First-principles data

r2SCAN+rVV10 run on Ru/o-Hf0.5Zr0.5O2/Ru stack in short circuit ((111)-oriented Pca2_1 film, (0001)-oriented metal), 6 cation planes thick, ordered alloy, hcp Ru strained to fit the film, abrupt single-domain model, polarization counted from cubic fluorite, with 1/2 O removed and 1/2 F added for each outermost cation at its top interface, polarized toward the top interface, at the interface that the polarization points toward (remark: not checked against measurements) finished: largest outward offset of the film's O from its terminal cation layer = 0.73 Å
r2SCAN+rVV10 run on Mo/o-Hf0.5Zr0.5O2/Mo stack in short circuit ((001)-oriented Pca2_1 film, (110)-oriented metal), 8 cation planes thick, ordered alloy, bcc Mo strained to fit the film, abrupt single-domain model, polarization counted from cubic fluorite, with 1/2 O added and 1/2 H added for each outermost cation at its top interface, polarized toward the top interface, at the interface that the polarization points toward (remark: not checked against measurements) finished: largest outward offset of the film's O from its terminal cation layer = 1.30 Å
r2SCAN+rVV10 run on orthorhombic (Pca2_1) Hf0.5Zr0.5O2(001) ferroelectric capacitor with Ti-terminated TiN(111) electrodes at zero bias, 8 cation planes thick, ordered alloy, rock-salt TiN strained to fit the film, abrupt single-domain model, polarization counted from cubic fluorite, with 1/2 F added for each outermost cation at its top interface, polarized toward the top interface, at the interface that the polarization points toward (remark: not checked against measurements; the film reconstructed here) finished: largest outward offset of the film's O from its terminal cation layer = 1.47 Å